First-principles data

Within PBEsol (partly with r2SCAN force constants) + T-matrix and Boltzmann transport, W on In's site in ZnInGaO4 [R3m] (ordered model, charge +3, no free-carrier scattering, 1e20 defects/cm³) (remark: the same calculation in r2SCAN missed its lab check on dopants that give free carriers; the defect's scattering is probably a little low; the change in the bonds probably reaches beyond the atoms calculated; the real, disordered material conducts heat much less well) is found to have an average rate of phonon scattering by defects at 1.5 THz of 94 ns⁻¹.